Computed values

HSE06 gives the sulfur–zirconium complex ($\mathrm{S_{N}}$–$\mathrm{Zr_{Al}}$) in AlN (charge 0, spin 1, about C3v symmetry, nucleus: Al with 4 N at 1.89 to 1.92 Å, 4.38 Å from the atom with the most spin) an e²qQ/h of ²⁷Al of 3.37 MHz, a η of 0.00, a Voronoi spin population of the atom of 0.010 electrons, a l = 0 projected spin population in the atom's PAW sphere of -0.001 electrons and a d-orbital spin population in the atom's PAW sphere of 0.002 electrons.